{"formula": "monoclinic hafnium oxide", "case": "Sr(Hf)–H(i) pair, total spin moment of 1 μB in the -2 charge state and 0 μB in the -3 charge state", "xc": "DD-r2SCAN", "remark": "one charge is never the lowest (negative U); the pair isn't bound at some charges", "mass-weighted structural difference ΔQ = (Σ mi ΔR_i²)^½ between charge states -2 and -3 [amu^½ Å]": 4.85, "maximum ionic displacement between the -2 and -3 charge states [Å]": 0.63}
{"formula": "GaAs", "sg": "F-43m", "case": "S on As's site at the As core of the 90° Shockley partial, Burgers vector 1/6⟨112⟩, line along ⟨110⟩, glide plane (111), core structure: glide set, with the double-period reconstruction, one defect per 16.0 Å of line", "xc": "DFT (r2SCAN)", "dNN(S) at the dislocation core, q = -1 [Å]": 2.32, "Löwdin Q(S), core site, charge state -1 [e]": -0.20, "core-centre distance of the minimum-energy site, charge -1 [Å]": 0.8, "excess Voronoi cell volume in the defect-free core at its preferred segregation site (charge state -1) [%]": 2.9}
{"formula": "gaseous AlMe2(OEt)⁺", "case": "doublet, cation of: ethoxodimethylaluminium", "xc": "ωB97X-D3(BJ)", "maximum Hirshfeld α − β electron population of any one Me ligand": 0.68, "spin population on the ethoxido ligand from Hirshfeld analysis": 0.06}
{"formula": "the reaction W(CH3)* + H* → W* + CH4* on Si-terminated tetragonal WSi2(112)", "xc": "rev-vdW-DF2", "remark": "this method missed its lab check; probably too high; only an estimate, as no saddle converged", "reaction barrier referenced to the separately adsorbed reactants [eV]": 1.22}
{"formula": "4H-silicon carbide", "case": "O(C) defect, minimum-energy configuration at every charge state", "xc": "DFT (r2SCAN)", "remark": "its two charges lie on unlike sites or axes; not checked against measurements", "(+/0) charge transition level above the VBM [eV]": 1.95, "pressure coefficient of the (+1/0) charge transition level with respect to the valence band edge [meV/GPa]": 9, "pressure coefficient of the (+1/0) transition level relative to the conduction band, as depth below the CBM [meV/GPa]": -7}
{"formula": "a free-standing (001) film of 2 cation layers cut from polar orthorhombic (Pca21) Hf0.5Zr0.5O2", "case": "polar axis c, Hf and Zr in alternate planes, 1×2 cell, with 1 × (O²⁻ added on the positive face and O²⁻ taken off on the negative face) per 53 Å² cell, faces named by its polarization as cut", "xc": "HSE06 on r2SCAN+rVV10 geometries", "remark": "not checked against measurements; the film left that phase as it relaxed, and what it became depends on the search; the k-mesh can miss a band edge", "ionisation potential at the positive polar surface [eV]": 9.07, "ionization potential of the negatively polarized surface [eV]": 9.07, "depth of the conduction band minimum below the vacuum level of the positive polar face [eV]": 3.64, "χ (P⁻ surface) [eV]": 3.64, "computed bandgap (counting any surface states) [eV]": 5.4}
{"formula": "rutile TiO2 with 2 Al for Ti and 1 O vacancy in 16 formula units", "case": "lowest arrangement found, (001) film clamped to the lattice of RuO2, space group Fmm2, the ideal rutile cell's axes a ≤ b, single domain at 0 K and fixed strain", "xc": "DFT (LDA)", "remark": "the same calculation in r2SCAN+rVV10 missed its lab check; the rutile cell can't hold a distortion that may lower it; functionals disagree over twofold along one direction; functionals disagree on whether it's polar; the cell is polar, so this may be a frozen ferroelectric's response; undoped rutile TiO2 comes out much too soft", "minimum principal static relative permittivity": 59.9, "second-largest principal static dielectric constant": 71.2, "largest principal static dielectric constant": 266}
{"formula": "non-crystalline SiO2", "case": "one HF molecule, single-cell bottleneck in a ring containing 8 silicon and 8 oxygen atoms, center-to-nearest-atom distance 2.17 Å in the pristine glass, closest approach 1.58 Å between H and O, evaluated at the transition state", "xc": "r2SCAN+rVV10", "remark": "a learned potential made the glass", "highest harmonic frequency of the guest (host atoms fixed) [cm^-1]": 3590, "2nd highest harmonic frequency of the guest (host atoms fixed) [cm^-1]": 740, "harmonic vibrational frequency of the guest's 3rd highest mode with the glass atoms frozen [cm^-1]": 590, "guest harm. vib. freq. (4th highest, glass fixed) [cm^-1]": 300, "guest harm. vib. freq. (5th highest, glass fixed) [cm^-1]": 120}
{"formula": "solid Ti(C5Me5)2(OtBu)", "case": "molecular crystal, space group P21/c, 4 formula units per primitive cell", "xc": "r2SCAN+rVV10//rev-vdW-DF2", "remark": "the same calculation in rev-vdW-DF2 missed its lab check on differences between like compounds", "electronic sublimation energy (no vibrational corrections) [kJ/mol]": 130.3, "ΔH_subl at 298 K (est., static energy less 2RT) [kJ/mol]": 125.3}
{"formula": "wurtzite GaN", "sg": "P63mc", "case": "Na on Ga's site, charge -2, no free-carrier scattering, 1e20 defects/cm³, averaged over directions", "xc": "r2SCAN + T-matrix and Boltzmann transport", "remark": "this method missed its lab check on dopants that give free carriers; the defect's scattering is probably a little low", "phonon thermal conductivity at 300 K with defect-induced force-constant changes but no mass difference [W/mK]": 115}
{"formula": "gaseous CrH⁻", "case": "quintet, anion of: chromium monohydride", "xc": "B2GP-PLYP-D3(BJ)//ωB97X-D3(BJ)", "remark": "a ground state's spin is unsure", "spin-state electronic energy gap (septet minus quintet) [eV]": 0.07}
{"formula": "bare Cu(111) surface", "case": "surface Cu atom (bonded to 9 Cu, and to O of the adsorbate; 0.1 Å above the adsorbate-free surface's top heavy atom) beside intact adsorbed ethylene glycol, adsorption density 1.14 nm⁻²", "xc": "r2SCAN on r2SCAN+rVV10 geometries", "ground-state Bader charge of Cu [e]": 0.16, "Bader charge on Cu in the core-hole state, including the charge of the hole [e]": 0.66}